- B2NP (No. 156): DFT (LDA) formation energy per atom -0.57 eV/atom
- BiGaSe2Te (R3m): vdW-DF-C09 (remark: doubtful: it includes the strain energy of another functional's geometry) formation energy per atom -0.33 eV/atom
- BiInO2Te (No. 107): PBE+D4 (remark: doubtful: it includes the strain energy of another functional's geometry) formation energy per atom -0.98 eV/atom
- ThAu2 (No. 191): DFT-PBEsol formation energy per atom -0.74 eV/atom
- D022 hafnium trialuminide: DFT-PBE formation energy per atom -0.39 eV/atom
- AuAg2In3 (No. 42): LAK (remark: doubtful: it includes the strain energy of another functional's geometry) formation energy per atom 0.07 eV/atom
- PbZn5S6 (P3m1): DFT-PBE formation energy per atom -0.71 eV/atom
- PtPdNiSi6 (No. 44): PET-OMat-S (machine-learned potential) formation energy per atom -0.32 eV/atom
- ScNi4Ga8 (No. 139): DFT-PBE formation energy per atom -0.40 eV/atom
- 2H-aluminum phosphide: MACE-MPA-0 (machine-learned potential) formation energy per atom -0.63 eV/atom [measured: AlP (F-43m): formation enthalpy = -39.8 kcal/mol (298 K)]
- NbZrGeO6 (No. 156): MACE-MPA-0 (machine-learned potential) formation energy per atom -2.44 eV/atom
- LaAs (P63/mmc), started as NiAs type: PBE+D3 formation energy per atom -1.38 eV/atom [measured: LaAs (NaCl structure, Fm-3m): formation enthalpy = -73 kcal/mol]
- Y4In4AlGaN10 (Pm): DFT-PBEsol formation energy per atom -0.73 eV/atom
- SnBi2Te4 (No. 119): DFT (LDA) formation energy per atom -0.12 eV/atom [measured: SnBi2Te4 (R-3m): formation enthalpy = -170.5 kJ/mol, or -0.2524 eV/atom (298 K, EMF)]
- cotunnite-type stannous chloride (No. 62): r²SCAN+rVV10 formation energy per atom -1.21 eV/atom [measured: formation enthalpy = -325.1 kJ/mol (298 K)]
- CoTlCrO4 (No. 74): PBE+U formation energy per atom -1.62 eV/atom
- Ba2TiPbO6 (No. 123): DFT-r2SCAN formation energy per atom -2.63 eV/atom
- HfMo2N3 (No. 164): DFT-PBE (remark: doubtful: it includes the strain energy of another functional's geometry) formation energy per atom -0.60 eV/atom
- Sc4Al3Ru (No. 229): DFT-r2SCAN formation energy per atom -0.55 eV/atom
- WHfIr2O8 (No. 47): DFT-PBEsol (remark: doubtful: it includes the strain energy of another functional's geometry) formation energy per atom -1.73 eV/atom
- AgGa (No. 166): DFT-PBEsol formation energy per atom -0.03 eV/atom
- sodium hydrosulfide (No. 11): PBEsol+D3(BJ) formation energy per atom -0.80 eV/atom [measured: NaSH (R-3m): formation enthalpy = -238.9 kJ/mol (298.15 K)]
- Nb2VCN2 (I4mm): DFT-r2SCAN formation energy per atom -1.03 eV/atom
- CaPbZr2O6 (No. 123): SevenNet-0+D3(BJ) (machine-learned potential) formation energy per atom -2.82 eV/atom